DFT results

- CdZrO3 [Pm-3m]: MACE-MPA-0 (machine-learned potential) volume 14.3 Å³ per atom